First-principles data

Within r2SCAN with a full core hole, an O atom (neighbours Ga at 1.81 Å (which has 4 O), Zn at 2.11 Å (4 O), In at 2.24 Å (4 O), In at 2.49 Å (5 O); 2.14 Å from the defect) at an O vacancy (charge +2; the missing O was bonded to 2 In and 1 Ga; nearest metals In at 2.2 Å, Ga at 2.3 Å, In at 2.4 Å, In at 3.3 Å and Ga at 3.6 Å) in low-density non-crystalline InGaZnO$_4$ (mass density 5.53 g/cm³) (1 eV broadening, energies calibrated against the measured ZnO peak) (remark: not checked against measurements; a learned potential made the glass) is found to have a peak cross-section of the O K-edge absorption (1st of 5 peaks) of 1.11 Mb, a peak cross-section of the O K-edge absorption (2nd of 5 peaks) of 1.06 Mb, a peak cross-section of the O K-edge absorption (3rd of 5 peaks) of 0.68 Mb, a peak cross-section of the O K-edge absorption (4th of 5 peaks) of 0.40 Mb and a peak cross-section of the O K-edge absorption (5th of 5 peaks) of 0.43 Mb.